DFT results

Within r²SCAN, 119Sn Mössbauer spectroscopy of hexagonal SnRh$_{2}$Ba (No. 194) is found to have an isomer shift against CaSnO3 or SnO2 (Sn) of 1.66 mm/s, a quadrupole splitting (Sn) of -1.62 mm/s, a field gradient Vzz (Sn) of 19.6 ×10²¹ V/m² and a field gradient's asymmetry (Sn) of 0.00.
The 119Sn Mössbauer spectrum of La3SnN (Pm-3m) was studied in r2SCAN+rVV10, where its isomer shift against CaSnO3 or SnO2 (Sn) equals 1.76 mm/s and its quadrupole splitting (Sn) equals 0.00 mm/s.
119Sn Mössbauer spectroscopy of monoclinic SnEuI$_{4}$ (No. 10) was studied in r2SCAN+rVV10, where its isomer shift against CaSnO3 or SnO2 (Sn) equals 4.05 mm/s, its quadrupole splitting (Sn) equals -0.06 mm/s, its field gradient Vzz (Sn) equals 0.62 ×10²¹ V/m² and its field gradient's asymmetry (Sn) equals 0.83.
119Sn Mössbauer spectroscopy of monoclinic SnRbFrO$_{3}$ (No. 15) was studied in r²SCAN, where its isomer shift against CaSnO3 or SnO2 (Sn) equals 0.49 mm/s, its quadrupole splitting (Sn) equals -0.97 mm/s, its field gradient Vzz (Sn) equals 10.3 ×10²¹ V/m² and its field gradient's asymmetry (Sn) equals 0.95.
Within r²SCAN, the 119Sn Mössbauer spectrum of Y3NiGa3Sn2 (P-62m) is found to have an isomer shift against CaSnO3 or SnO2 (Sn) of 1.89 mm/s, a quadrupole splitting (Sn) of 1.49 mm/s, a field gradient Vzz (Sn) of -18.0 ×10²¹ V/m² and a field gradient's asymmetry (Sn) of 0.00.
The 119Sn Mössbauer spectrum of TiIrSn (Pnma) was studied in r²SCAN, where its isomer shift against CaSnO3 or SnO2 (Sn) equals 1.56 mm/s, its quadrupole splitting (Sn) equals -0.47 mm/s, its field gradient Vzz (Sn) equals 5.50 ×10²¹ V/m² and its field gradient's asymmetry (Sn) equals 0.49.
Within r²SCAN, 119Sn Mössbauer spectroscopy of hexagonal SnPd$_{2}$Sb (No. 187) is found to have an isomer shift against CaSnO3 or SnO2 (Sn) of 1.96 mm/s, a quadrupole splitting (Sn) of -0.58 mm/s, a field gradient Vzz (Sn) of 6.99 ×10²¹ V/m² and a field gradient's asymmetry (Sn) of 0.00.
Within r²SCAN, 119Sn Mössbauer spectroscopy of tetragonal SnAu$_{2}$Er$_{2}$ (No. 136) is found to have an isomer shift against CaSnO3 or SnO2 (Sn) of 1.94 mm/s, a quadrupole splitting (Sn) of -0.32 mm/s, a field gradient Vzz (Sn) of 3.87 ×10²¹ V/m² and a field gradient's asymmetry (Sn) of 0.00.
119Sn Mössbauer spectroscopy of hexagonal Sn$_{2}$PdLa$_{6}$ (No. 189) was studied in r²SCAN, where its isomer shift against CaSnO3 or SnO2 (Sn) equals 1.88 mm/s.
Within r²SCAN, 119Sn Mössbauer spectroscopy of monoclinic SnPd$_{4}$Mg (No. 12) is found to have an isomer shift against CaSnO3 or SnO2 (Sn) of 1.53 mm/s, a quadrupole splitting (Sn) of 0.15 mm/s, a field gradient Vzz (Sn) of -1.54 ×10²¹ V/m² and a field gradient's asymmetry (Sn) of 0.97.
Within r²SCAN, 119Sn Mössbauer spectroscopy of monoclinic SnPtLaSi (No. 11) is found to have an isomer shift against CaSnO3 or SnO2 (Sn) of 1.92 mm/s, a quadrupole splitting (Sn) of 0.79 mm/s, a field gradient Vzz (Sn) of -9.11 ×10²¹ V/m² and a field gradient's asymmetry (Sn) of 0.53.
119Sn Mössbauer spectroscopy of cubic SnZrF$_{6}$ (No. 225) was studied in r²SCAN, where its isomer shift against CaSnO3 or SnO2 (Sn) equals 4.71 mm/s and its quadrupole splitting (Sn) equals 0.00 mm/s.
Within r²SCAN, the 119Sn Mössbauer spectrum of La3RhPd2InSn2 (Amm2) is found to have an isomer shift against CaSnO3 or SnO2 (Sn) of 1.78 mm/s, a quadrupole splitting (Sn) of 0.96 mm/s, a field gradient Vzz (Sn) of 10.1 ×10²¹ V/m² and a field gradient's asymmetry (Sn) of 0.99.
Within r2SCAN+rVV10, 119Sn Mössbauer spectroscopy of triclinic SnAg$_{2}$BaTe$_{3}$S (No. 1) is found to have an isomer shift against CaSnO3 or SnO2 (Sn) of 1.78 mm/s, a quadrupole splitting (Sn) of -0.22 mm/s, a field gradient Vzz (Sn) of 2.60 ×10²¹ V/m² and a field gradient's asymmetry (Sn) of 0.11.
119Sn Mössbauer spectroscopy of triclinic Sn$_{2}$LaTlCl$_{8}$ (No. 2) was studied in r2SCAN+rVV10, where its isomer shift against CaSnO3 or SnO2 (Sn) equals 3.92 mm/s, its quadrupole splitting (Sn) equals 1.20 mm/s, its field gradient Vzz (Sn) equals -14.4 ×10²¹ V/m² and its field gradient's asymmetry (Sn) equals 0.15.
Within r²SCAN, 119Sn Mössbauer spectroscopy of tetragonal SnZnCu$_{2}$Se$_{4}$ (No. 121) is found to have an isomer shift against CaSnO3 or SnO2 (Sn) of 1.92 mm/s, a quadrupole splitting (Sn) of -0.10 mm/s, a field gradient Vzz (Sn) of 1.22 ×10²¹ V/m² and a field gradient's asymmetry (Sn) of 0.00.